DFT results

Compound	Symmetry	Case	Theory	Bader charge on Be [e]	Be magnetic moment [Bohr magnetons]	Trace of the relaxation volume tensor [Å3]	Minimum Be-N distance [Å]
hexagonal NbN (niobium nitride)	P-6m2, No. 187	interstitial Be atom	r²SCAN	1.17	0	6.6	1.67